DFT results

At the PBEsol ΔSCF on r2SCAN+rVV10 geometries level, a C atom (in a molecule with no bond to the surface; bonded to 3 H and S) of intact adsorbed MeSO3H on amorphous SiO2 with 4.1 Si-CH3 per nm² (coverage 0.69 per nm²) (remark: its lab check passed, but had no case like this; one small patch, and a learned potential made the glass) shows a C 1s binding energy (referenced to the vacuum level of the adsorbate-free surface, calibrated to one measured line) of 290.09 eV.